{"compound": "hexagonal close-packed Zn", "system": "(101̄0) facet, 9.2 Å film", "experiment": "Zn (P63/mmc): mean surface energy = 0.83 J/m² (solid at melting point)", "method": "PBE", "surface energy γ [J m-2]": 0.53}
{"compound": "CdSnAs2", "space_group": "R-3m", "system": "(11-20) surface, 6.0 Å film", "method": "rSCAN", "remark": "doubtful: it includes the strain energy of another functional's geometry", "surface energy γ [J m-2]": 0.65}
{"compound": "ordered Zr₀.₅Ti₀.₅O₂", "space_group": "Pmma", "system": "(100) facet, 5.8 Å film", "method": "PBE", "remark": "doubtful: it includes the strain energy of another functional's geometry", "surface energy γ [J m-2]": 0.72}
{"compound": "As1 Ga3 Sb2", "space_group": "Cmc2₁", "system": "(110) facet, 12.4 Å film", "method": "MACE-MPA-0 (machine-learned potential)", "surface energy γ [J m-2]": 0.40}
{"compound": "hafnium niobium carbide Hf₄NbC₅", "space_group": "I4/mmm", "system": "(110) facet, 6.9 Å film", "method": "r²SCAN", "remark": "doubtful: it includes the strain energy of another functional's geometry", "surface energy γ [J m-2]": 1.77}
{"compound": "ordered In₀.₅Al₀.₅N", "space_group": "R3m", "system": "(112̄0) facet, 6.6 Å film", "method": "LAK", "remark": "doubtful: it includes the strain energy of another functional's geometry", "surface energy γ [J m-2]": 1.52}
{"compound": "magnesium zinc oxide MgZn₂O₃", "space_group": "C2", "system": "(100) facet, 9.7 Å film", "method": "rigid-ion Morse (force field)", "surface energy γ [J m-2]": 1.29}
{"compound": "L10 NiCu", "space_group": "P4/mmm", "system": "(110) facet, 3.5 Å film", "method": "PBE", "surface energy γ [J m-2]": 1.86}